Within r²SCAN, an O atom (bonded to 1 In, 1 Ga and 1 Zn at 1.80 to 2.19 Å) in amorphous InGaZnO₄ quenched at 3 K/ps (pristine, quenched model 4) (remark: such values missed their lab check; a learned potential made the glass) is found to have an oxygen-17 quadrupolar coupling C_Q of -4.20 MHz and a ηQ of 0.63.
Within LAK on r2SCAN geometries, an O atom (bonded to 3 In; 2.87 Å from the defect) at interstitial H (charge -1; as H on metal; nearest metals In at 1.9 Å, In at 2.2 Å, In at 2.5 Å, In at 3.4 Å and In at 3.6 Å) in amorphous In-Ga-Zn-O (In:Ga:Zn = 10:1:1) (remark: such values missed their lab check; a learned potential made the glass; usually not the lowest form at this charge; includes a lasting rearrangement of the glass) is found to have an oxygen-17 quadrupolar coupling C_Q of 5.25 MHz.